{"compound": "[VF(OH)3(H2O)]⁻ in aqueous solution", "system": "trigonal bipyramidal, triplet", "method": "ωB97M-V/SMD//B3LYP-D4 with no outer waters", "Wiberg bond order of the V–F bond": 0.41, "minimum vanadium–hydroxide Wiberg bond index": 0.66, "max Wiberg BO for V–hydroxo bonds": 0.67, "V–OH2 Wiberg bond index": 0.22}